Computed values

When holes in Cu2CrS4 [I-42m] is calculated with HSE06+SOC, the thermoelectric power at 600 K and a carrier density of 1e+18 cm⁻³ is 666 μV K⁻¹, the thermoelectric power at 600 K and a carrier density of 1e+19 cm⁻³ is 468 μV K⁻¹, the thermoelectric power at 600 K and a carrier density of 1e+20 cm⁻³ is 272 μV K⁻¹ and the thermoelectric power at 600 K and a carrier density of 1e+21 cm⁻³ is 103 μV K⁻¹.
When p-type carriers in CaLaON [No. 123] is calculated with HSE06+SOC, the thermoelectric power at 600 K and a carrier density of 1e+18 cm⁻³ is 568 μV K⁻¹, the thermoelectric power at 600 K and a carrier density of 1e+19 cm⁻³ is 373 μV K⁻¹, the thermoelectric power at 600 K and a carrier density of 1e+20 cm⁻³ is 197 μV K⁻¹ and the thermoelectric power at 600 K and a carrier density of 1e+21 cm⁻³ is 89 μV K⁻¹.
We ran r2SCAN+SOC on negative charge carriers (e⁻) in NbO2 [No. 12] (remark: The undoped crystal's own electrons and holes change the coefficient by 10 μV/K or more up to 10²⁰ per cm³ at 300 K, up to 10²¹ at 600 K and up to 10²¹ at 900 K, and the second set's often at heavier doping and lower temperature too. Those values hang on the overlap, and on giving electrons and holes the same relaxation time. r2SCAN can close a real gap. HSE06 gives these bands a gap of 0.33 eV) and found that its thermoelectric power at 600 K and a carrier density of 1e+18 cm⁻³ is -27 μV K⁻¹, its thermoelectric power at 600 K and a carrier density of 1e+19 cm⁻³ is -28 μV K⁻¹, its thermoelectric power at 600 K and a carrier density of 1e+20 cm⁻³ is -38 μV K⁻¹ and its thermoelectric power at 600 K and a carrier density of 1e+21 cm⁻³ is -74 μV K⁻¹.
When p-type carriers in NO3Br [No. 19] is calculated with r2SCAN+SOC, the thermoelectric power at 600 K and a carrier density of 1e+18 cm⁻³ is 693 μV K⁻¹, the thermoelectric power at 600 K and a carrier density of 1e+19 cm⁻³ is 495 μV K⁻¹, the thermoelectric power at 600 K and a carrier density of 1e+20 cm⁻³ is 301 μV K⁻¹ and the thermoelectric power at 600 K and a carrier density of 1e+21 cm⁻³ is 138 μV K⁻¹.
We ran r2SCAN+SOC on negative charge carriers (e⁻) in Sr2AuSb [No. 225] (remark: The undoped crystal's own electrons and holes change the coefficient by 10 μV/K or more up to 10¹⁸ per cm³ at 600 K and up to 10¹⁹ at 900 K, and the second set's often at heavier doping and lower temperature too. Those values hang on the gap, and on giving electrons and holes the same relaxation time. r2SCAN usually makes a gap too narrow. HSE06 gives these bands a gap of 0.70 eV) and found that its thermoelectric power at 600 K and a carrier density of 1e+18 cm⁻³ is -626 μV K⁻¹, its thermoelectric power at 600 K and a carrier density of 1e+19 cm⁻³ is -454 μV K⁻¹, its thermoelectric power at 600 K and a carrier density of 1e+20 cm⁻³ is -274 μV K⁻¹ and its thermoelectric power at 600 K and a carrier density of 1e+21 cm⁻³ is -128 μV K⁻¹.
We ran r2SCAN+SOC on negative charge carriers (e⁻) in BaH2SiP4O14 [No. 2] and found that its thermoelectric power at 600 K and a carrier density of 1e+18 cm⁻³ is -506 μV K⁻¹, its thermoelectric power at 600 K and a carrier density of 1e+19 cm⁻³ is -310 μV K⁻¹ and its thermoelectric power at 600 K and a carrier density of 1e+20 cm⁻³ is -134 μV K⁻¹.
We ran HSE06+SOC on p-type carriers in Na3MoO3N [No. 31] (remark: The holes are so heavy that they may hop rather than move in bands, which the calculation assumes) and found that its thermoelectric power at 600 K and a carrier density of 1e+18 cm⁻³ is 885 μV K⁻¹, its thermoelectric power at 600 K and a carrier density of 1e+19 cm⁻³ is 686 μV K⁻¹, its thermoelectric power at 600 K and a carrier density of 1e+20 cm⁻³ is 488 μV K⁻¹ and its thermoelectric power at 600 K and a carrier density of 1e+21 cm⁻³ is 290 μV K⁻¹.
We ran r2SCAN+SOC on negative charge carriers (e⁻) in CuZn2AlSe4 [No. 121] and found that its thermoelectric power at 600 K and a carrier density of 1e+18 cm⁻³ is -335 μV K⁻¹, its thermoelectric power at 600 K and a carrier density of 1e+19 cm⁻³ is -155 μV K⁻¹ and its thermoelectric power at 600 K and a carrier density of 1e+20 cm⁻³ is -48 μV K⁻¹.
We ran r2SCAN+SOC on negative charge carriers (e⁻) in BiTeSe3 [No. 11] (remark: The undoped crystal's own electrons and holes change the coefficient by 10 μV/K or more up to 10²¹ per cm³ at 300 K, up to 10²¹ at 600 K and up to 10²¹ at 900 K, and the second set's often at heavier doping and lower temperature too. Those values hang on the overlap, and on giving electrons and holes the same relaxation time. r2SCAN can close a real gap. HSE06 gives these bands no gap) and found that its thermoelectric power at 600 K and a carrier density of 1e+18 cm⁻³ is -2 μV K⁻¹, its thermoelectric power at 600 K and a carrier density of 1e+19 cm⁻³ is -2 μV K⁻¹, its thermoelectric power at 600 K and a carrier density of 1e+20 cm⁻³ is -2 μV K⁻¹ and its thermoelectric power at 600 K and a carrier density of 1e+21 cm⁻³ is -5 μV K⁻¹.
We ran r2SCAN+SOC on p-type carriers in YCu4In [No. 216] (remark: The undoped crystal's own electrons and holes change the coefficient by 10 μV/K or more up to 10²⁰ per cm³ at 300 K, up to 10²¹ at 600 K and up to 10²¹ at 900 K, and the second set's often at heavier doping and lower temperature too. Those values hang on the overlap, and on giving electrons and holes the same relaxation time. r2SCAN can close a real gap. HSE06 gives these bands no gap) and found that its thermoelectric power at 600 K and a carrier density of 1e+18 cm⁻³ is 9 μV K⁻¹, its thermoelectric power at 600 K and a carrier density of 1e+19 cm⁻³ is 13 μV K⁻¹, its thermoelectric power at 600 K and a carrier density of 1e+20 cm⁻³ is 50 μV K⁻¹ and its thermoelectric power at 600 K and a carrier density of 1e+21 cm⁻³ is 110 μV K⁻¹.
We ran HSE06+SOC on negative charge carriers (e⁻) in Sr3CaTe4 [No. 65] and found that its thermoelectric power at 600 K and a carrier density of 1e+18 cm⁻³ is -568 μV K⁻¹, its thermoelectric power at 600 K and a carrier density of 1e+19 cm⁻³ is -371 μV K⁻¹, its thermoelectric power at 600 K and a carrier density of 1e+20 cm⁻³ is -184 μV K⁻¹ and its thermoelectric power at 600 K and a carrier density of 1e+21 cm⁻³ is -56 μV K⁻¹.
We ran r2SCAN+SOC on holes in Ag2CdSnTe4 [I-42m] (remark: The undoped crystal's own electrons and holes change the coefficient by 10 μV/K or more up to 10¹⁹ per cm³ at 300 K, up to 10¹⁹ at 600 K and up to 10²⁰ at 900 K, and the second set's often at heavier doping and lower temperature too. Those values, of which some even have their sign reversed, hang on the gap, and on giving electrons and holes the same relaxation time. r2SCAN usually makes a gap too narrow. HSE06 gives these bands a gap of 0.38 eV) and found that its thermoelectric power at 600 K and a carrier density of 1e+18 cm⁻³ is -70 μV K⁻¹, its thermoelectric power at 600 K and a carrier density of 1e+19 cm⁻³ is 100 μV K⁻¹, its thermoelectric power at 600 K and a carrier density of 1e+20 cm⁻³ is 166 μV K⁻¹ and its thermoelectric power at 600 K and a carrier density of 1e+21 cm⁻³ is 70 μV K⁻¹.
We ran HSE06+SOC on p-type carriers in LiTaO3 [No. 198] and found that its thermoelectric power at 600 K and a carrier density of 1e+18 cm⁻³ is 855 μV K⁻¹, its thermoelectric power at 600 K and a carrier density of 1e+19 cm⁻³ is 657 μV K⁻¹, its thermoelectric power at 600 K and a carrier density of 1e+20 cm⁻³ is 459 μV K⁻¹ and its thermoelectric power at 600 K and a carrier density of 1e+21 cm⁻³ is 260 μV K⁻¹.
When negative charge carriers (e⁻) in ZrMoO5 [No. 15] is calculated with r2SCAN+SOC, the thermoelectric power at 600 K and a carrier density of 1e+18 cm⁻³ is -649 μV K⁻¹, the thermoelectric power at 600 K and a carrier density of 1e+19 cm⁻³ is -451 μV K⁻¹, the thermoelectric power at 600 K and a carrier density of 1e+20 cm⁻³ is -261 μV K⁻¹ and the thermoelectric power at 600 K and a carrier density of 1e+21 cm⁻³ is -108 μV K⁻¹.
We ran r2SCAN+SOC on p-type carriers in CuMg14AlO16 [No. 123] (remark: The undoped crystal's own electrons and holes change the coefficient by 10 μV/K or more up to 10¹⁹ per cm³ at 900 K, and the second set's often at heavier doping and lower temperature too. Those values, of which some even have their sign reversed, hang on the gap, and on giving electrons and holes the same relaxation time. r2SCAN usually makes a gap too narrow. HSE06 gives these bands a gap of 2.36 eV) and found that its thermoelectric power at 600 K and a carrier density of 1e+18 cm⁻³ is 727 μV K⁻¹, its thermoelectric power at 600 K and a carrier density of 1e+19 cm⁻³ is 530 μV K⁻¹, its thermoelectric power at 600 K and a carrier density of 1e+20 cm⁻³ is 330 μV K⁻¹ and its thermoelectric power at 600 K and a carrier density of 1e+21 cm⁻³ is 119 μV K⁻¹.
We ran r2SCAN+SOC on negative charge carriers (e⁻) in Ca3AlAs3 [No. 62] and found that its thermoelectric power at 600 K and a carrier density of 1e+18 cm⁻³ is -504 μV K⁻¹, its thermoelectric power at 600 K and a carrier density of 1e+19 cm⁻³ is -308 μV K⁻¹ and its thermoelectric power at 600 K and a carrier density of 1e+20 cm⁻³ is -130 μV K⁻¹.